With PET-OMAD-S (machine-learned potential), we obtain for ScPd2Ga2 (P-3m1) an atomic volume of 17 Å^3/atom.
With HSE, we obtain for the Zr-V-Co compound ZrV3Co2 (Fmm2) an atomic volume of 14 Å^3/atom.
Calculations on ordered SrMgAuSi1.5Ge0.5 (C2) with GGA-PBEsol yield an atomic volume of 20 Å^3/atom.
Calculations on the Au-Sn-Bi compound AuSn2Bi3 (Cc) with PET-MAD-S 1.6 (machine-learned potential) yield an atomic volume of 38 Å^3/atom.